{"compound": "orthorhombic TiNb5Co4Ni2", "space_group": "Imm2, no. 44", "method": "r2SCAN", "remark": "doubtful: the cells may be in different spin or electronic states, so their differences needn't come from the stated change", "density of states within about 0.4 eV of the Fermi level [states/eV per atom]": 0.918}
{"compound": "WCrPt6", "space_group": "Pmm2", "method": "r2SCAN", "volume [Å³ per atom]": 15.1}
{"compound": "rhombohedral Ca2TaZrO6", "space_group": "R3, no. 146", "method": "MACE-MPA-0 (machine-learned potential)", "formation energy [eV per atom]": -3.19}
{"compound": "monoclinic C14H20CuF12N2O2", "space_group": "P2/c, no. 13", "system": "under 1.5 GPa pressure", "method": "r²SCAN+D3(BJ)-ATM", "largest spin moment on one atom [μB]": 0.617}
{"compound": "cubic Hf4IrRh3As4", "space_group": "P-43m, no. 215", "method": "PET-OMAD-S+D3(BJ) (machine-learned potential)", "volume [Å³ per atom]": 17.8}
{"compound": "W2Ru7Ni", "space_group": "P3m1", "method": "SevenNet-0 (machine-learned potential)", "remark": "without LO-TO splitting", "highest zone-center phonon [cm⁻¹]": 264}
{"compound": "monoclinic Ti2ZrMoC4", "space_group": "C2/m, no. 12", "method": "rMS-RPBEl", "computed band gap [eV]": 0.00}
{"compound": "tetragonal Mo4CrMn3", "space_group": "P4/mmm, no. 123", "method": "PET-OMat-S (machine-learned potential)", "remark": "without LO-TO splitting", "highest zone-center phonon [cm⁻¹]": 242}